Simulation summary

Crystal, Case, Theory, Remark, Lower limit of log10 of the uptake-rate ratio Ru(0001)/SiO₂ at 150 °C, Upper estimate of log10 of the uptake rate on Ru(0001) relative to SiO₂ at 150 °C
"bare ruthenium(0001) versus amorphous SiO₂, OH coverage 4.1 nm⁻²", "initial uptake of bis(acetylacetonato)dicarbonylruthenium with no inhibitor, precursor at 10 Pa", transition-state theory on r2SCAN+rVV10 (no better than guessing on published processes), "this method missed its lab check on sticking probabilities; first steps on ideal surfaces, not a film's selectivity; one patch of a glass that a learned potential made; the limits are for a further step that takes 1 s or no time; the slab has a lower form; this approach missed its lab check on selectivity; uptake on Ru(0001) may be too high; uptake on SiO2 is rough", 5.9, 11.0